Simulation summary

ωB97M-V//ωB97X-D3(BJ) gives the reaction N(OH)⁺(g) → N⁺(g) + OH(g) (remark: not checked against measurements) a reaction energy for dissociation at 0 K of 7.92 eV.
ωB97M-V//ωB97X-D3(BJ) gives the gas-phase dissociation TiCpMe2⁺ → TiCpMe + CH3⁺ (remark: not checked against measurements) a reaction energy for dissociation at 0 K of 5.45 eV.
ωB97M-V//ωB97X-D3(BJ) gives the gas-phase dissociation IrCl3(NH2)⁺ → IrCl2(NH2)⁺ + Cl (remark: not checked against measurements) a reaction energy for dissociation at 0 K of 1.95 eV.
ωB97M-V//ωB97X-D3(BJ) predicts that the gas-phase dissociation AlMe(NH3)⁺ → AlMe⁺ + NH3 (remark: not checked against measurements) has a reaction energy for dissociation at 0 K of 1.81 eV.
ωB97M-V//ωB97X-D3(BJ) predicts that the gas-phase fragmentation of FCO⁺ to F⁺ and neutral CO (remark: not checked against measurements) has a reaction energy for dissociation at 0 K of 9.59 eV.
ωB97M-V//ωB97X-D3(BJ) gives the gas-phase fragmentation of SeOF₃⁺ to F⁺ and neutral SeOF₂ (remark: not checked against measurements) a reaction energy for dissociation at 0 K of 7.96 eV.
ωB97M-V//ωB97X-D3(BJ) predicts that the gas-phase dissociation SnCl4(thf)⁺ (in loosely held pieces) → SnCl4 + THF⁺ (thf: tetrahydrofuran) (remark: not checked against measurements) has a reaction energy for dissociation at 0 K of 0.34 eV.
ωB97M-V//ωB97X-D3(BJ) gives the gas-phase dissociation SiH3(NMe2)⁺ → SiH2(NMe2)⁺ + H (remark: not checked against measurements) a reaction energy for dissociation at 0 K of 1.92 eV.